DFT-PBEsol gives TiV2Ru [Immm] an enthalpy of formation of -0.36 eV per atom.
DFT-PBEsol predicts that monoclinic Mg2Al3InO8 [Cm] has an enthalpy of formation of -2.64 eV per atom.
DFT (LDA) predicts that Ba2SrNa [Pmmm] has an enthalpy of formation of 0.04 eV per atom.
DFT-PBEsol predicts that Cs2ZrCl4Br2 [C2/m] has an enthalpy of formation of -1.99 eV per atom.
DFT (LDA) predicts that hexagonal Cu6ZnGe [P-6m2] has an enthalpy of formation of -0.05 eV per atom.
OFR2 predicts that tetragonal Zr2Nb2CN3 [P4mm] (remark: doubtful: it includes the strain energy of another functional's geometry) has an enthalpy of formation of -1.46 eV per atom.
DFT (LDA) gives hexagonal SnPbSeTe [P6_3mc] an enthalpy of formation of -0.16 eV per atom.
DFT-HSE06 gives Mo2Pt3Ni [P-6m2] an enthalpy of formation of -0.08 eV per atom.
DFT-r2SCAN predicts that orthorhombic Ca2ScN3 [Immm] has an enthalpy of formation of -0.95 eV per atom.
SOGGA predicts that tetragonal MnFe2Al3 [P4/mmm] has an enthalpy of formation of -0.32 eV per atom.
MS0 predicts that orthorhombic Li2SiSSe2 [Imm2] has an enthalpy of formation of -0.96 eV per atom.
DFT-r2SCAN gives rhombohedral Ag5In [R32] an enthalpy of formation of -0.04 eV per atom.